Computed values

amorphous indium-zinc oxide (1:5 In:Zn), O atom (bonded to 3 In and 1 Zn; 2.84 Å from the defect) at an O vacancy (charge 0; the missing O was bonded to 2 In and 2 Zn; nearest metals Zn at 1.7 Å, In at 1.9 Å, In at 2.3 Å, Zn at 2.3 Å and Zn at 2.9 Å) by r²SCAN (remark: such values missed their lab check; a learned potential made the glass; it may ionize in a larger cell) → ¹⁷O quadrupolar coupling constant C_Q 2.75 MHz, asymmetry η_Q of the quadrupole coupling tensor 0.88
amorphous indium-gallium oxide (1:1 In:Ga), O atom (neighbours Ga at 1.90 Å (which has 4 O), Ga at 1.94 Å (4 O), Ga at 2.03 Å (6 O), In at 2.38 Å (6 O); 3.9 Å from the defect) at an O vacancy (charge +2; the missing O was bonded to 3 Ga; nearest metals Ga at 2.2 Å, Ga at 2.2 Å, Ga at 2.8 Å, Ga at 2.9 Å and Ga at 3.5 Å) by LAK on r²SCAN geometries (remark: such values missed their lab check; a learned potential made the glass) → ¹⁷O quadrupolar coupling constant C_Q 3.15 MHz, asymmetry η_Q of the quadrupole coupling tensor 0.52
amorphous indium-gallium oxide (1:2 In:Ga), O atom (bonded to 3 In and 1 Ga; 3.81 Å from the defect) at an O vacancy holding one H (charge +1; as H on metal; the missing O was bonded to 1 In and 2 Ga; nearest metals Ga at 1.7 Å, In at 2.0 Å, Ga at 2.6 Å, Ga at 3.3 Å and In at 3.4 Å) by r²SCAN (remark: such values missed their lab check; a learned potential made the glass) → ¹⁷O quadrupolar coupling constant C_Q 2.05 MHz, asymmetry η_Q of the quadrupole coupling tensor 0.50
amorphous Ga-Zn oxide (Ga:Zn = 5:1), O atom (bonded to 2 Ga and 1 Zn; 3.63 Å from the defect) at interstitial H (charge -1; as a hydroxyl; nearest metals Ga at 2.5 Å, Ga at 2.8 Å, Ga at 2.8 Å, Ga at 2.8 Å and Zn at 3.2 Å) by HSE06 on r²SCAN geometries (remark: such values missed their lab check; a learned potential made the glass; metals trap two of the electrons) → ¹⁷O quadrupolar coupling constant C_Q 5.98 MHz